Relaxed structures from a DFT study of the etch step *Ga + *NH2 + HF(g) + HF(g) → *Ga-F + HF(g) + NH3(g) (HF turning NH2 into NH3, with a second HF as the proton's relay) on GaN(0001), with NH2 on three in four of the top Ga atoms and NH3 on the rest

They can include metastable forms and reference structures, such as a clean host or a free molecule. Learned potentials proposed many of the starting structures, and made any amorphous part.

A slab (Ga48H36N60), relaxed in r2SCAN+rVV10 with the first 57 atoms held:
144
Lattice="11.0056 0 0 -5.5028 9.5311 0 0 0 30" pbc="T T F"
H 1.828 0.011 6
H -0.904 1.588 6
H 1.828 3.165 6
H 7.331 3.188 6
H 4.598 4.766 6
H 7.33 6.342 6
H 1.828 6.365 6
H -0.904 7.942 6
H 1.828 9.52 6
N 7.339 0.003 7.02
N 4.586 1.588 6.954
N 10.085 1.588 7.02
N 1.836 3.18 7.02
N 7.339 3.174 7.02
N -0.917 4.766 6.954
N 4.582 4.766 7.02
N -3.667 6.357 7.02
N 1.836 6.351 7.02
N -0.921 7.943 7.02
N 4.586 7.943 6.954
N -3.667 9.528 7.02
Ga 3.708 0.068 7.603
Ga 0.917 1.588 7.64
Ga 6.342 1.589 7.604
Ga 3.708 3.109 7.604
Ga -1.795 3.245 7.604
Ga 0.839 4.766 7.604
Ga 6.42 4.766 7.64
Ga -1.795 6.286 7.603
Ga 3.708 6.422 7.604
Ga 0.917 7.943 7.64
Ga 6.342 7.943 7.603
Ga 3.708 9.463 7.604
N 3.668 0 9.56
N 9.171 0 9.56
N 0.917 1.589 9.56
N 6.42 1.589 9.56
N -1.834 3.177 9.56
N 3.668 3.177 9.56
N 0.917 4.766 9.56
N 6.42 4.766 9.56
N -1.834 6.354 9.56
N 3.668 6.354 9.56
N -4.586 7.943 9.56
N 0.917 7.943 9.56
Ga 1.834 0 10.198
Ga 7.337 0 10.198
Ga -0.917 1.589 10.198
Ga 4.586 1.589 10.198
Ga 1.834 3.177 10.198
Ga 7.337 3.177 10.198
Ga -0.917 4.766 10.198
Ga 4.586 4.766 10.198
Ga -3.669 6.354 10.198
Ga 1.834 6.354 10.198
Ga -0.917 7.943 10.198
Ga 4.586 7.943 10.198
N 1.836 0.003 12.144
N -0.912 1.585 12.137
N 4.586 1.586 12.146
N 1.83 3.172 12.136
N 7.337 3.183 12.137
N -0.919 4.766 12.146
N 4.592 4.765 12.136
N 1.832 6.36 12.136
N 7.334 6.354 12.144
N -0.915 7.94 12.144
N 4.587 7.944 12.146
N 1.829 9.528 12.137
Ga 9.164 0.004 12.782
Ga 0.917 1.588 12.803
Ga 6.427 1.593 12.781
Ga 3.664 3.182 12.776
Ga 9.171 3.169 12.781
Ga 0.923 4.767 12.776
Ga 6.421 4.766 12.803
Ga 3.666 6.348 12.776
Ga -1.84 6.356 12.791
Ga -4.582 7.947 12.791
Ga 0.916 7.944 12.803
Ga -1.833 9.526 12.791
N 9.156 0.005 14.723
N 0.917 1.586 14.742
N 6.432 1.6 14.723
N 3.662 3.185 14.714
N 9.175 3.161 14.722
N 0.927 4.767 14.714
N 6.422 4.767 14.742
N -1.845 6.35 14.745
N 3.665 6.345 14.714
N 0.915 7.944 14.742
N -4.584 7.954 14.745
N -1.825 9.524 14.745
Ga 4.592 1.602 15.285
Ga -0.908 4.753 15.285
Ga 4.57 7.941 15.285
Ga 1.844 0.015 15.404
Ga 7.323 0.003 15.398
Ga 10.094 1.575 15.399
Ga 1.832 3.179 15.392
Ga 7.347 3.188 15.398
Ga 4.585 4.762 15.392
Ga 1.837 6.355 15.392
Ga 7.32 6.356 15.404
Ga -0.91 7.927 15.405
N 7.179 0.073 17.312
N 1.984 0.165 17.307
N 10.104 1.417 17.312
N 4.644 1.698 17.276
N 1.732 3.197 17.304
N 7.48 3.279 17.312
N -0.852 4.661 17.276
N 4.619 4.668 17.304
N 1.902 6.434 17.304
N 7.118 6.405 17.307
N -0.85 7.729 17.307
N 4.461 7.938 17.276
H 4.691 2.703 17.537
H -0.005 4.119 17.537
H 3.567 7.475 17.536
H 5.484 1.182 17.589
H 3.786 1.286 17.65
H 1.842 2.22 17.586
H -1.718 4.191 17.588
H 5.41 5.251 17.586
H -0.78 5.611 17.648
H 1 6.827 17.586
H 5.247 7.4 17.649
H 4.486 8.922 17.59
H 8.037 0.452 17.703
H -0.067 1.867 17.678
H 9.35 1.976 17.703
H 7.374 2.347 17.705
H 2.554 3.646 17.7
H 6.673 3.777 17.678
H 3.82 5.155 17.699
H 1.881 5.499 17.701
H -3.661 7.309 17.702
H -1.747 7.48 17.707
H 1.655 8.656 17.678
H -2.854 9.046 17.708
H 1.116 0.09 17.826
H 7.621 5.697 17.829
H -0.48 8.517 17.826

A slab (F2Ga48H38N60), relaxed in r2SCAN+rVV10 with the first 57 atoms held:
148
Lattice="11.0056 0 0 -5.5028 9.5311 0 0 0 30" pbc="T T F"
H 1.828 0.011 6
H -0.904 1.588 6
H 1.828 3.165 6
H 7.331 3.188 6
H 4.598 4.766 6
H 7.33 6.342 6
H 1.828 6.365 6
H -0.904 7.942 6
H 1.828 9.52 6
N 7.339 0.003 7.02
N 4.586 1.588 6.954
N 10.085 1.588 7.02
N 1.836 3.18 7.02
N 7.339 3.174 7.02
N -0.917 4.766 6.954
N 4.582 4.766 7.02
N -3.667 6.357 7.02
N 1.836 6.351 7.02
N -0.921 7.943 7.02
N 4.586 7.943 6.954
N -3.667 9.528 7.02
Ga 3.708 0.068 7.603
Ga 0.917 1.588 7.64
Ga 6.342 1.589 7.604
Ga 3.708 3.109 7.604
Ga -1.795 3.245 7.604
Ga 0.839 4.766 7.604
Ga 6.42 4.766 7.64
Ga -1.795 6.286 7.603
Ga 3.708 6.422 7.604
Ga 0.917 7.943 7.64
Ga 6.342 7.943 7.603
Ga 3.708 9.463 7.604
N 3.668 0 9.56
N 9.171 0 9.56
N 0.917 1.589 9.56
N 6.42 1.589 9.56
N -1.834 3.177 9.56
N 3.668 3.177 9.56
N 0.917 4.766 9.56
N 6.42 4.766 9.56
N -1.834 6.354 9.56
N 3.668 6.354 9.56
N -4.586 7.943 9.56
N 0.917 7.943 9.56
Ga 1.834 0 10.198
Ga 7.337 0 10.198
Ga -0.917 1.589 10.198
Ga 4.586 1.589 10.198
Ga 1.834 3.177 10.198
Ga 7.337 3.177 10.198
Ga -0.917 4.766 10.198
Ga 4.586 4.766 10.198
Ga -3.669 6.354 10.198
Ga 1.834 6.354 10.198
Ga -0.917 7.943 10.198
Ga 4.586 7.943 10.198
N 1.836 0.001 12.143
N -0.911 1.584 12.136
N 4.586 1.589 12.144
N 1.834 3.17 12.136
N 7.332 3.184 12.136
N -0.922 4.765 12.142
N 4.591 4.77 12.14
N 1.833 6.357 12.143
N 7.333 6.353 12.144
N -0.916 7.942 12.141
N 4.589 7.943 12.148
N 1.833 9.529 12.135
Ga 9.168 0.002 12.788
Ga 0.919 1.584 12.801
Ga 6.426 1.59 12.781
Ga 3.669 3.184 12.781
Ga 9.166 3.166 12.775
Ga 0.916 4.758 12.768
Ga 6.42 4.767 12.809
Ga -1.84 6.356 12.787
Ga 3.672 6.354 12.784
Ga -4.581 7.946 12.799
Ga 0.914 7.95 12.792
Ga -1.834 9.53 12.789
N 3.681 -0.001 14.739
N 9.164 0.005 14.727
N 0.923 1.585 14.739
N 6.433 1.587 14.716
N 3.671 3.19 14.72
N 9.166 3.159 14.711
N 0.914 4.754 14.71
N 6.417 4.769 14.749
N -1.84 6.352 14.736
N 3.663 6.355 14.741
N 0.914 7.946 14.734
N -4.583 7.952 14.749
Ga 4.6 1.601 15.296
Ga -0.927 4.748 15.284
Ga 1.826 6.351 15.308
Ga 4.574 7.95 15.334
Ga 1.848 0.013 15.412
Ga -0.91 1.583 15.39
Ga 1.841 3.168 15.387
Ga 7.336 3.178 15.395
Ga 4.586 4.766 15.421
Ga 7.327 6.356 15.408
Ga -0.914 7.937 15.395
Ga 1.834 9.527 15.408
N 7.253 0.099 17.298
N 2.063 0.167 17.301
N 10.172 1.429 17.292
N 4.676 1.697 17.283
N 1.773 3.219 17.301
N 7.472 3.24 17.304
N -0.98 4.574 17.277
N 4.635 4.686 17.325
N 1.594 6.19 17.258
N 7.182 6.375 17.307
N -0.851 7.68 17.28
N 4.686 8.055 17.3
H 0.685 6.665 17.449
H 4.716 2.7 17.549
H -1.87 4.069 17.504
H 1.485 5.202 17.499
H 4.786 9.071 17.504
H 5.525 1.205 17.604
H 1.839 2.242 17.598
H -0.163 4.026 17.584
H 5.42 5.275 17.611
H 5.529 7.539 17.57
H 8.159 0.266 17.723
H 3.826 1.275 17.667
H -0.031 1.924 17.666
H 7.4 2.288 17.664
H 2.629 3.618 17.677
H 6.659 3.71 17.694
H -0.96 5.483 17.734
H -1.724 7.331 17.654
H -2.753 9.045 17.661
H 9.375 1.857 17.753
H 3.851 5.119 17.804
H 7.572 5.592 17.818
H -3.549 7.229 17.774
H 1.393 8.833 17.813
H 1.234 0.097 17.879
H 3.939 7.706 17.94
H -0.485 8.357 17.939
H 2.272 6.59 17.953
F 3.065 7.148 19.165
H 1.876 7.67 19.58
F 0.948 8.028 19.691

A slab (F2Ga48H38N60), relaxed in r2SCAN+rVV10 with the first 57 atoms held:
148
Lattice="11.0056 0 0 -5.5028 9.5311 0 0 0 30" pbc="T T F"
H 1.828 0.011 6
H -0.904 1.588 6
H 1.828 3.165 6
H 7.331 3.188 6
H 4.598 4.766 6
H 7.33 6.342 6
H 1.828 6.365 6
H -0.904 7.942 6
H 1.828 9.52 6
N 7.339 0.003 7.02
N 4.586 1.588 6.954
N 10.085 1.588 7.02
N 1.836 3.18 7.02
N 7.339 3.174 7.02
N -0.917 4.766 6.954
N 4.582 4.766 7.02
N -3.667 6.357 7.02
N 1.836 6.351 7.02
N -0.921 7.943 7.02
N 4.586 7.943 6.954
N -3.667 9.528 7.02
Ga 3.708 0.068 7.603
Ga 0.917 1.588 7.64
Ga 6.342 1.589 7.604
Ga 3.708 3.109 7.604
Ga -1.795 3.245 7.604
Ga 0.839 4.766 7.604
Ga 6.42 4.766 7.64
Ga -1.795 6.286 7.603
Ga 3.708 6.422 7.604
Ga 0.917 7.943 7.64
Ga 6.342 7.943 7.603
Ga 3.708 9.463 7.604
N 3.668 0 9.56
N 9.171 0 9.56
N 0.917 1.589 9.56
N 6.42 1.589 9.56
N -1.834 3.177 9.56
N 3.668 3.177 9.56
N 0.917 4.766 9.56
N 6.42 4.766 9.56
N -1.834 6.354 9.56
N 3.668 6.354 9.56
N -4.586 7.943 9.56
N 0.917 7.943 9.56
Ga 1.834 0 10.198
Ga 7.337 0 10.198
Ga -0.917 1.589 10.198
Ga 4.586 1.589 10.198
Ga 1.834 3.177 10.198
Ga 7.337 3.177 10.198
Ga -0.917 4.766 10.198
Ga 4.586 4.766 10.198
Ga -3.669 6.354 10.198
Ga 1.834 6.354 10.198
Ga -0.917 7.943 10.198
Ga 4.586 7.943 10.198
N 1.836 0.001 12.143
N -0.911 1.584 12.136
N 4.586 1.589 12.143
N 1.834 3.17 12.136
N 7.333 3.184 12.136
N -0.922 4.765 12.142
N 4.591 4.77 12.14
N 1.833 6.357 12.143
N 7.333 6.353 12.144
N -0.916 7.942 12.141
N 4.589 7.943 12.148
N 1.833 9.529 12.135
Ga 9.168 0.002 12.788
Ga 0.919 1.584 12.802
Ga 6.426 1.591 12.781
Ga 3.669 3.183 12.782
Ga 9.167 3.166 12.775
Ga 0.916 4.758 12.768
Ga 6.42 4.767 12.809
Ga -1.84 6.356 12.787
Ga 3.672 6.354 12.784
Ga -4.581 7.946 12.8
Ga 0.915 7.95 12.792
Ga -1.834 9.53 12.79
N 3.681 -0.001 14.739
N 9.164 0.005 14.727
N 0.923 1.585 14.739
N 6.433 1.587 14.715
N 3.672 3.19 14.72
N 9.166 3.159 14.711
N 0.914 4.754 14.71
N 6.417 4.77 14.749
N -1.84 6.352 14.736
N 3.663 6.355 14.741
N 0.914 7.946 14.734
N -4.583 7.952 14.749
Ga 4.6 1.601 15.297
Ga -0.927 4.748 15.284
Ga 1.826 6.35 15.308
Ga 4.574 7.95 15.334
Ga 1.848 0.013 15.413
Ga -0.909 1.583 15.39
Ga 1.841 3.168 15.387
Ga 7.336 3.179 15.394
Ga 4.586 4.766 15.421
Ga 7.327 6.356 15.408
Ga -0.914 7.937 15.394
Ga 1.834 9.527 15.409
N 7.256 0.105 17.299
N 2.063 0.166 17.302
N 10.174 1.428 17.293
N 4.682 1.694 17.284
N 1.775 3.218 17.301
N 7.474 3.242 17.302
N -0.978 4.572 17.277
N 4.635 4.686 17.325
N 1.593 6.191 17.258
N 7.182 6.374 17.307
N -0.852 7.679 17.279
N 4.686 8.055 17.3
H 0.683 6.665 17.448
H -1.87 4.067 17.503
H 1.486 5.202 17.5
H 4.786 9.071 17.505
H 5.536 1.208 17.6
H 1.843 2.241 17.597
H 4.717 2.697 17.551
H -0.162 4.024 17.583
H 5.42 5.274 17.611
H 5.527 7.538 17.571
H 8.163 0.268 17.722
H 3.838 1.266 17.674
H -0.028 1.921 17.666
H 7.405 2.289 17.659
H 2.632 3.618 17.676
H 6.661 3.709 17.695
H -0.959 5.481 17.736
H -1.725 7.328 17.652
H -2.754 9.043 17.66
H 9.379 1.855 17.757
H 3.85 5.121 17.802
H 7.573 5.592 17.818
H -3.551 7.228 17.774
H 1.392 8.843 17.818
H 1.234 0.096 17.879
H 3.937 7.707 17.939
H -0.487 8.356 17.939
H 2.269 6.592 17.954
F 3.059 7.154 19.166
H 1.873 7.68 19.581
F 0.946 8.043 19.692

A slab (F2Ga48H38N60), relaxed in r2SCAN+rVV10 with the first 57 atoms held:
148
Lattice="11.0056 0 0 -5.5028 9.5311 0 0 0 30" pbc="T T F"
H 1.828 0.011 6
H -0.904 1.588 6
H 1.828 3.165 6
H 7.331 3.188 6
H 4.598 4.766 6
H 7.33 6.342 6
H 1.828 6.365 6
H -0.904 7.942 6
H 1.828 9.52 6
N 7.339 0.003 7.02
N 4.586 1.588 6.954
N 10.085 1.588 7.02
N 1.836 3.18 7.02
N 7.339 3.174 7.02
N -0.917 4.766 6.954
N 4.582 4.766 7.02
N -3.667 6.357 7.02
N 1.836 6.351 7.02
N -0.921 7.943 7.02
N 4.586 7.943 6.954
N -3.667 9.528 7.02
Ga 3.708 0.068 7.603
Ga 0.917 1.588 7.64
Ga 6.342 1.589 7.604
Ga 3.708 3.109 7.604
Ga -1.795 3.245 7.604
Ga 0.839 4.766 7.604
Ga 6.42 4.766 7.64
Ga -1.795 6.286 7.603
Ga 3.708 6.422 7.604
Ga 0.917 7.943 7.64
Ga 6.342 7.943 7.603
Ga 3.708 9.463 7.604
N 3.668 0 9.56
N 9.171 0 9.56
N 0.917 1.589 9.56
N 6.42 1.589 9.56
N -1.834 3.177 9.56
N 3.668 3.177 9.56
N 0.917 4.766 9.56
N 6.42 4.766 9.56
N -1.834 6.354 9.56
N 3.668 6.354 9.56
N -4.586 7.943 9.56
N 0.917 7.943 9.56
Ga 1.834 0 10.198
Ga 7.337 0 10.198
Ga -0.917 1.589 10.198
Ga 4.586 1.589 10.198
Ga 1.834 3.177 10.198
Ga 7.337 3.177 10.198
Ga -0.917 4.766 10.198
Ga 4.586 4.766 10.198
Ga -3.669 6.354 10.198
Ga 1.834 6.354 10.198
Ga -0.917 7.943 10.198
Ga 4.586 7.943 10.198
N 1.833 0.002 12.138
N -0.912 1.586 12.139
N 4.586 1.59 12.143
N 1.836 3.17 12.139
N 7.33 3.181 12.137
N -0.922 4.764 12.14
N 4.588 4.771 12.142
N 1.832 6.356 12.148
N 7.334 6.35 12.139
N -0.913 7.945 12.137
N 4.587 7.943 12.148
N 1.837 9.527 12.138
Ga 9.172 0.003 12.793
Ga 0.919 1.585 12.801
Ga 6.426 1.587 12.784
Ga 3.671 3.183 12.785
Ga 9.163 3.169 12.776
Ga 0.914 4.755 12.77
Ga 6.419 4.766 12.807
Ga -1.837 6.36 12.781
Ga 3.672 6.355 12.79
Ga -4.58 7.943 12.791
Ga 0.914 7.951 12.794
Ga -1.837 9.529 12.783
N 9.176 0.006 14.736
N 0.923 1.586 14.74
N 6.431 1.576 14.721
N 3.676 3.188 14.729
N 9.158 3.167 14.713
N 0.91 4.748 14.717
N 6.413 4.767 14.746
N -1.83 6.364 14.72
N -4.577 7.942 14.73
N 0.916 7.946 14.742
N -1.832 9.529 14.725
N 3.661 6.359 14.753
Ga 4.597 1.588 15.296
Ga -0.936 4.756 15.285
Ga 1.819 6.35 15.303
Ga 4.592 7.952 15.342
Ga 1.842 0.003 15.404
Ga -0.911 1.595 15.392
Ga 1.843 3.161 15.387
Ga 7.327 3.175 15.399
Ga 4.59 4.768 15.424
Ga -3.666 6.35 15.395
Ga -0.912 7.95 15.402
Ga 1.844 9.523 15.419
N 1.966 0.103 17.313
N 7.374 0.121 17.306
N -0.825 1.531 17.3
N 4.626 1.601 17.291
N 7.423 3.218 17.307
N 1.827 3.26 17.304
N -1.065 4.714 17.285
N 4.626 4.699 17.333
N 1.595 6.152 17.26
N 7.28 6.395 17.303
N -0.944 7.824 17.306
N 4.785 8.03 17.308
H -1.941 4.189 17.515
H 1.514 5.145 17.467
H 5.668 7.535 17.529
H 4.878 9.03 17.544
H 3.782 1.111 17.624
H 5.481 1.134 17.62
H -0.089 2.146 17.633
H 7.403 2.25 17.637
H 4.63 2.581 17.609
H 2.726 3.609 17.63
H -1.127 5.679 17.634
H 0.718 6.582 17.556
H 8.315 0.263 17.657
H 1.111 0.524 17.67
H 9.344 1.903 17.739
H 1.807 2.325 17.702
H 6.565 3.614 17.686
H -0.265 4.239 17.706
H 5.408 5.258 17.667
H 7.323 5.453 17.682
H -2.883 6.829 17.669
H -1.711 8.373 17.683
H -3.568 8.706 17.727
H 3.848 5.146 17.81
H -0.151 8.184 17.827
H 2.311 6.528 17.932
H 1.508 8.912 17.897
H 4.065 7.641 17.951
F 3.156 7.005 19.141
H 1.99 7.552 19.515
F 1.054 7.928 19.574

A slab (FGa48H34N59), relaxed in r2SCAN+rVV10 with the first 57 atoms held:
142
Lattice="11.0056 0 0 -5.5028 9.5311 0 0 0 30" pbc="T T F"
H 1.828 0.011 6
H -0.904 1.588 6
H 1.828 3.165 6
H 7.331 3.188 6
H 4.598 4.766 6
H 7.33 6.342 6
H 1.828 6.365 6
H -0.904 7.942 6
H 1.828 9.52 6
N 7.339 0.003 7.02
N 4.586 1.588 6.954
N 10.085 1.588 7.02
N 1.836 3.18 7.02
N 7.339 3.174 7.02
N -0.917 4.766 6.954
N 4.582 4.766 7.02
N -3.667 6.357 7.02
N 1.836 6.351 7.02
N -0.921 7.943 7.02
N 4.586 7.943 6.954
N -3.667 9.528 7.02
Ga 3.708 0.068 7.603
Ga 0.917 1.588 7.64
Ga 6.342 1.589 7.604
Ga 3.708 3.109 7.604
Ga -1.795 3.245 7.604
Ga 0.839 4.766 7.604
Ga 6.42 4.766 7.64
Ga -1.795 6.286 7.603
Ga 3.708 6.422 7.604
Ga 0.917 7.943 7.64
Ga 6.342 7.943 7.603
Ga 3.708 9.463 7.604
N 3.668 0 9.56
N 9.171 0 9.56
N 0.917 1.589 9.56
N 6.42 1.589 9.56
N -1.834 3.177 9.56
N 3.668 3.177 9.56
N 0.917 4.766 9.56
N 6.42 4.766 9.56
N -1.834 6.354 9.56
N 3.668 6.354 9.56
N -4.586 7.943 9.56
N 0.917 7.943 9.56
Ga 1.834 0 10.198
Ga 7.337 0 10.198
Ga -0.917 1.589 10.198
Ga 4.586 1.589 10.198
Ga 1.834 3.177 10.198
Ga 7.337 3.177 10.198
Ga -0.917 4.766 10.198
Ga 4.586 4.766 10.198
Ga -3.669 6.354 10.198
Ga 1.834 6.354 10.198
Ga -0.917 7.943 10.198
Ga 4.586 7.943 10.198
N 1.835 0.005 12.137
N -0.912 1.585 12.136
N 4.585 1.593 12.144
N 1.83 3.175 12.14
N 7.336 3.184 12.137
N -0.917 4.762 12.143
N 4.586 4.766 12.143
N 1.836 6.356 12.142
N 7.33 6.351 12.139
N -0.912 7.939 12.142
N 1.831 9.528 12.134
N 4.587 7.94 12.151
Ga 3.669 0.002 12.774
Ga 9.167 0.004 12.782
Ga 0.918 1.588 12.804
Ga 6.426 1.592 12.779
Ga 3.66 3.183 12.794
Ga 9.17 3.167 12.781
Ga 0.921 4.767 12.789
Ga 6.417 4.766 12.807
Ga -1.844 6.349 12.771
Ga 3.667 6.349 12.798
Ga -4.577 7.948 12.788
Ga 0.925 7.942 12.793
N 9.16 0.002 14.725
N 0.918 1.584 14.737
N 6.435 1.591 14.712
N 3.654 3.179 14.74
N 9.172 3.163 14.72
N 0.919 4.776 14.727
N 6.416 4.769 14.747
N -1.851 6.347 14.721
N 0.921 7.942 14.738
N -4.567 7.96 14.732
N -1.821 9.529 14.724
N 3.666 6.35 14.756
Ga 4.602 1.597 15.296
Ga -0.919 4.757 15.289
Ga -0.917 7.93 15.283
Ga 4.594 7.951 15.288
Ga 1.854 0.024 15.41
Ga 7.333 0.001 15.403
Ga -0.912 1.579 15.397
Ga 1.812 3.177 15.418
Ga 7.341 3.182 15.396
Ga 4.586 4.751 15.418
Ga 1.834 6.357 15.422
Ga 7.32 6.358 15.409
F -0.926 7.83 17.131
N 7.214 0.084 17.308
N 2.118 0.179 17.29
N 10.164 1.414 17.302
N 4.656 1.59 17.275
N 1.588 3.248 17.297
N 7.434 3.25 17.306
N 4.633 4.601 17.319
N -1.029 4.712 17.279
N 1.709 6.248 17.317
N 7.189 6.425 17.316
N 4.735 8.063 17.279
H -1.914 4.218 17.527
H 4.789 9.086 17.506
H 3.78 1.139 17.587
H 5.498 1.075 17.581
H -0.044 1.988 17.59
H 4.704 2.569 17.589
H 6.552 3.652 17.627
H -0.213 4.188 17.619
H 5.591 7.541 17.555
H 9.365 1.859 17.744
H 7.402 2.295 17.663
H 1.786 4.183 17.65
H 3.706 4.583 17.728
H 7.324 5.498 17.713
H -1.022 5.654 17.662
H 0.976 6.83 17.706
H -3.057 6.985 17.691
H 3.921 7.678 17.744
H 1.334 8.746 17.671
H -2.884 8.913 17.665
H 8.117 0.207 17.753
H 1.271 0.29 17.834
H 2.101 2.546 17.817
H 5.156 5.349 17.764
H 2.546 6.386 17.865

A slab (FGa48H34N59), relaxed in r2SCAN+rVV10 with the first 57 atoms held:
142
Lattice="11.0056 0 0 -5.5028 9.5311 0 0 0 30" pbc="T T F"
H 1.828 0.011 6
H -0.904 1.588 6
H 1.828 3.165 6
H 7.331 3.188 6
H 4.598 4.766 6
H 7.33 6.342 6
H 1.828 6.365 6
H -0.904 7.942 6
H 1.828 9.52 6
N 7.339 0.003 7.02
N 4.586 1.588 6.954
N 10.085 1.588 7.02
N 1.836 3.18 7.02
N 7.339 3.174 7.02
N -0.917 4.766 6.954
N 4.582 4.766 7.02
N -3.667 6.357 7.02
N 1.836 6.351 7.02
N -0.921 7.943 7.02
N 4.586 7.943 6.954
N -3.667 9.528 7.02
Ga 3.708 0.068 7.603
Ga 0.917 1.588 7.64
Ga 6.342 1.589 7.604
Ga 3.708 3.109 7.604
Ga -1.795 3.245 7.604
Ga 0.839 4.766 7.604
Ga 6.42 4.766 7.64
Ga -1.795 6.286 7.603
Ga 3.708 6.422 7.604
Ga 0.917 7.943 7.64
Ga 6.342 7.943 7.603
Ga 3.708 9.463 7.604
N 3.668 0 9.56
N 9.171 0 9.56
N 0.917 1.589 9.56
N 6.42 1.589 9.56
N -1.834 3.177 9.56
N 3.668 3.177 9.56
N 0.917 4.766 9.56
N 6.42 4.766 9.56
N -1.834 6.354 9.56
N 3.668 6.354 9.56
N -4.586 7.943 9.56
N 0.917 7.943 9.56
Ga 1.834 0 10.198
Ga 7.337 0 10.198
Ga -0.917 1.589 10.198
Ga 4.586 1.589 10.198
Ga 1.834 3.177 10.198
Ga 7.337 3.177 10.198
Ga -0.917 4.766 10.198
Ga 4.586 4.766 10.198
Ga -3.669 6.354 10.198
Ga 1.834 6.354 10.198
Ga -0.917 7.943 10.198
Ga 4.586 7.943 10.198
N 1.833 0.004 12.139
N 7.334 0.002 12.14
N -0.914 1.584 12.14
N 4.587 1.591 12.146
N 1.829 3.173 12.135
N 7.339 3.182 12.143
N -0.919 4.762 12.145
N 4.591 4.763 12.138
N 1.836 6.359 12.136
N 7.329 6.351 12.139
N -0.911 7.941 12.143
N 4.585 7.942 12.145
Ga 3.665 0 12.773
Ga 9.168 0.001 12.792
Ga 0.915 1.588 12.805
Ga 6.426 1.594 12.79
Ga 3.66 3.183 12.784
Ga 9.173 3.165 12.791
Ga 0.924 4.768 12.775
Ga 6.419 4.764 12.808
Ga 3.67 6.347 12.785
Ga -1.845 6.352 12.771
Ga -4.583 7.946 12.789
Ga 0.927 7.945 12.794
N 0.918 1.586 14.739
N 6.427 1.604 14.74
N -1.821 3.162 14.74
N 3.65 3.182 14.725
N 0.924 4.774 14.711
N 6.421 4.765 14.747
N 3.666 6.338 14.725
N -1.848 6.356 14.72
N 0.926 7.946 14.74
N -4.582 7.953 14.731
N -1.83 9.527 14.723
N 3.652 9.526 14.732
Ga 4.584 1.597 15.289
Ga -0.911 4.769 15.276
Ga -0.913 7.937 15.291
Ga 4.579 7.935 15.303
Ga 1.838 0.009 15.408
Ga 7.325 0.006 15.418
Ga 10.099 1.56 15.417
Ga 1.815 3.179 15.397
Ga 7.353 3.194 15.408
Ga 4.587 4.754 15.403
Ga 1.837 6.354 15.398
Ga 7.32 6.362 15.413
F -0.938 7.868 17.139
N 2.039 0.137 17.295
N 7.371 0.074 17.315
N 10.148 1.3 17.297
N 4.434 1.632 17.273
N 1.623 3.248 17.306
N 7.521 3.331 17.308
N 4.6 4.601 17.315
N -0.895 4.806 17.272
N 1.894 6.428 17.306
N 7.189 6.373 17.313
N 4.591 7.84 17.285
H 3.486 1.244 17.49
H 9.24 0.993 17.644
H 1.589 2.285 17.634
H 4.524 2.619 17.578
H -0.049 4.281 17.569
H -1.766 4.359 17.593
H 7.436 5.442 17.646
H -0.861 5.771 17.599
H 1.109 6.982 17.636
H 5.421 7.289 17.566
H 3.71 7.402 17.596
H 4.659 8.797 17.644
H 5.125 1.033 17.714
H 7.037 0.959 17.674
H 8.073 2.579 17.704
H 2.469 3.615 17.734
H 3.814 5.12 17.699
H 5.409 5.112 17.663
H 1.734 5.505 17.7
H -3.141 7.005 17.726
H -2.928 8.902 17.687
H 1.136 0.179 17.759
H 6.642 3.373 17.814
H 1.375 8.868 17.799
H -0.513 2.062 17.867
